formula & system & functional & remark & result \\
\hline
three-step thermal ALD of RhAl with Rh(CH2CHCH2)3, AlCl3 and H2 pulses, in that order, on RhAl(110) with mixed Al–Rh termination & doses: 10 Pa for 2 s then 100 Pa for 10 s then 100 Pa for 10 s, with 5 s purges & a mean-field microkinetic model on rev-vdW-DF2 (worse than guessing on published processes) & this model missed its lab check; the model has no sink for the precursor's carbon, so any that stays limits growth; self-limited growth, off the film's composition & net areal density of Al atoms added per cycle at 200 °C 0.72 atoms/nm²; net areal density of Rh atoms added per cycle at 200 °C 1.6 atoms/nm² \\
thermal ALD of CuAl2 on Al-terminated θ-CuAl2(001) from Cu(dmap)2, then AlH3(N(CH3)3) & doses: 10 Pa for 2 s then 100 Pa for 10 s, with 5 s purges, dmap: 1-dimethylamino-2-propoxide & a mean-field microkinetic model on RPBE//rev-vdW-DF2 (worse than guessing on published processes) & this model missed its lab check; the precursor already loosens a ligand as it lands; the model has no sink for the precursor's carbon, so any that stays limits growth; some by-products' volatility is assumed; saturation is unsure, as dense layers rebuild the surface; no growth of CuAl2, with solid Al2O3 favoured; that may be false, as this functional puts deposition too far uphill; the co-reactant alone keeps depositing its own metal & net areal density of Al atoms added per cycle at 100 °C 0.00 atoms/nm²; net areal density of Cu atoms added per cycle at 100 °C 0.00 atoms/nm² \\
CoAl atomic layer deposition (thermal, dose order CoCp(CO)2, AlI3, H2, starting surface Al/Co-terminated CoAl(110)) & doses: 10 Pa for 2 s then 100 Pa for 10 s then 100 Pa for 10 s, with 5 s purges & a mean-field microkinetic model on r2SCAN+rVV10//rev-vdW-DF2 (worse than guessing on published processes) & this model missed its lab check; the model has no sink for the precursor's carbon, so any that stays limits growth; the slab's lower magnetic state isn't used; self-limited growth, off the film's composition & net areal density of Al atoms added per cycle at 400 °C 0.24 atoms/nm²; net areal density of Co atoms added per cycle at 400 °C 4.0 atoms/nm² \\
thermal ALD of Al3Sc on Al/Sc-terminated Al3Sc(111) from ScCp2Cl, then Al(CH3)3 & doses: 10 Pa for 2 s then 100 Pa for 10 s, with 5 s purges & a mean-field microkinetic model on optB88-vdW//rev-vdW-DF2 (worse than guessing on published processes) & this model missed its lab check; the model has no sink for the precursor's carbon, so any that stays limits growth; no growth of Al3Sc, with solid C favoured; that may be false, as this functional puts deposition too far uphill; the co-reactant alone keeps depositing its own metal; not yet steady & net areal density of Al atoms added per cycle at 400 °C 0.20 atoms/nm²; net areal density of Sc atoms added per cycle at 400 °C 0.00 atoms/nm² \\
thermal ALD of RuAl on Al-terminated RuAl(100) from Ru(Me-amd)2(CO)2, then Al(CH3)3, then H2 & doses: 10 Pa for 2 s then 100 Pa for 10 s then 100 Pa for 10 s, with 5 s purges, Me-amd: N,N'-dimethylacetamidinate & a mean-field microkinetic model on rev-vdW-DF2 (worse than guessing on published processes) & this model missed its lab check; depends on steps whose barriers are unknown; growth from the precursor alone may be false; the precursor already loosens a ligand as it lands; the model has no sink for the precursor's carbon, so any that stays limits growth; growth, off the film's composition, with solid C favoured; the co-reactant alone keeps depositing its own metal & net areal density of Al atoms added per cycle at 400 °C 3.8 atoms/nm²; net areal density of Ru atoms added per cycle at 400 °C 0.80 atoms/nm² \\
thermal ALD of TiAl on Al-terminated γ-TiAl(110) from TiCl4, then Al(N(CH3)2)3, then H2 & doses: 10 Pa for 2 s then 100 Pa for 10 s then 100 Pa for 10 s, with 5 s purges & a mean-field microkinetic model on r2SCAN+rVV10//rev-vdW-DF2 (worse than guessing on published processes) & this model missed its lab check; saturation is unsure, as dense layers rebuild the surface; the slab's lower magnetic state isn't used; etching, with solid TiC favoured; that may be false, as this functional puts deposition too far uphill; not yet steady & net areal density of Al atoms added per cycle at 300 °C -2.1 atoms/nm²; net areal density of Ti atoms added per cycle at 300 °C -2.1 atoms/nm² \\
IrF6/Al(N(CH3)2)3/H2 thermal ALD process for IrAl on Al/Ir-terminated IrAl(110) & doses: 10 Pa for 2 s then 100 Pa for 10 s then 100 Pa for 10 s, with 5 s purges & a mean-field microkinetic model on optB88-vdW//rev-vdW-DF2 (worse than guessing on published processes) & this model missed its lab check; saturation is unsure, as dense layers rebuild the surface; no growth of IrAl, with solid AlF3 favoured; that may be false, as this functional puts deposition too far uphill; not yet steady; a gap in growth may be false, as a full layer can jam in the model & net areal density of Al atoms added per cycle at 100 °C -0.016 atoms/nm²; net areal density of Ir atoms added per cycle at 100 °C 0.00 atoms/nm²; net areal density of Al atoms added per cycle at 200 °C -0.054 atoms/nm²; net areal density of Ir atoms added per cycle at 200 °C 0.011 atoms/nm² \\
thermal ALD of Al3Ti on Al-terminated Al3Ti(110) from TiF4, then Al(N(CH3)2)3, then H2 & doses: 10 Pa for 2 s then 100 Pa for 10 s then 100 Pa for 10 s, with 5 s purges & a mean-field microkinetic model on rev-vdW-DF2 (worse than guessing on published processes) & this model missed its lab check; saturation is unsure, as dense layers rebuild the surface; no growth of Al3Ti, with solid TiC favoured; that may be false, as this functional puts deposition too far uphill; the amount may depend on the film's assumed reach; not yet steady; the outcome rests on a by-product's vapour pressure, which is very unsure & net areal density of Al atoms added per cycle at 400 °C -0.21 atoms/nm²; net areal density of Ti atoms added per cycle at 400 °C -0.071 atoms/nm² \\
thermal ALD of Al3Ta on Al-terminated Al3Ta(110) using TaBr5 followed by AlH3(N(CH3)3) & doses: 10 Pa for 2 s then 100 Pa for 10 s, with 5 s purges & a mean-field microkinetic model on RPBE//rev-vdW-DF2 (worse than guessing on published processes) & this model missed its lab check; some by-products' volatility is assumed; saturation is unsure, as dense layers rebuild the surface; the cycles deposit an excess of the co-reactant's metal, off the film's composition; the amount may depend on the film's assumed reach; the co-reactant alone keeps depositing its own metal & net areal density of Al atoms added per cycle at 200 °C 120 atoms/nm²; net areal density of Ta atoms added per cycle at 200 °C 13 atoms/nm²; net areal density of Al atoms added per cycle at 300 °C 3500 atoms/nm²; net areal density of Ta atoms added per cycle at 300 °C 16 atoms/nm²; net areal density of Al atoms added per cycle at 400 °C 24000 atoms/nm²; net areal density of Ta atoms added per cycle at 400 °C 17 atoms/nm² \\
thermal ALD of NiAl on Al/Ni-terminated NiAl(110) from Ni(tmeda)Cl2, then Al(CH3)3 & doses: 10 Pa for 2 s then 100 Pa for 10 s, with 5 s purges, tmeda: tetramethylethylenediamine & a mean-field microkinetic model on rev-vdW-DF2 (worse than guessing on published processes) & this model missed its lab check; the model has no sink for the precursor's carbon, so any that stays limits growth; no growth of NiAl, with solid C favoured; that may be false, as this functional puts deposition too far uphill; not yet steady & net areal density of Al atoms added per cycle at 200 °C 0.031 atoms/nm²; net areal density of Ni atoms added per cycle at 200 °C 0.016 atoms/nm² \\